DFT results

When CoIn (space group Pm-3m, no. 221) is calculated with DFT-LDA, the volume per atom is 14.2 Å³ per atom. We ran HLE16 on Cs2HgNa2Sb2 (space group R-3m, no. 166) and found that its relative permittivity εr (electronic contribution, averaged over directions) is 4.439 and its long-wavelength index of refraction (isotropic average) is 2.107.